Simulation summary

| Compound | Space group | Case | Functional | Remark | Result |
|---|---|---|---|---|---|
| Cu2HgSnS4 | Aem2 | - | r2SCAN | - | enthalpy of formation -0.32 eV per atom |
| lutetium iron silicide (LuFeSi) | P4/nmm, #129 | - | r2SCAN | - | cell length a 3.992 angstrom; c lattice constant 6.206 angstrom; density ρ 8.693 g cm⁻³; mean distance to the closest neighbouring atom 2.467 angstrom |
| TlGaSeTe | P-6m2 | - | TPSS | doubtful: it includes the strain energy of another functional's geometry | enthalpy of formation -0.21 eV per atom |
| BAl₆P₆Sb | R3m, #160 | - | MS-B86bl | - | electronic density of states near the Fermi level (within about 0.4 eV) 0.088 states/eV per atom |
| tungsten molybdenum vanadium carbide (WMo₃VC₅) | Amm2, #38 | - | optB88-vdW | - | electronic density of states near the Fermi level (within about 0.2 eV) 0.398 states/eV per atom |
| calcium cerium palladium arsenide (CaCePd₂As₂) | Pmma, #51 | -2.4% uniaxial strain along [001], other dimensions held | PET-OMat-S (machine-learned potential) | - | total energy per atom referenced to zero strain 6.435 meV/atom; applied uniaxial stress (σ > 0 for tension) -4.159 GPa |
| B₃N₂Sb | Fmm2, #42 | - | r2SCAN+D3(BJ) | - | enthalpy of formation -0.11 eV per atom |
| barium copper silver oxide (Ba₂CuAg₃O₄) | C2/m, #12 | +1.2% biaxial strain in the (001) plane | PBEsol | - | mean atomic volume 17.7 Å³ per atom |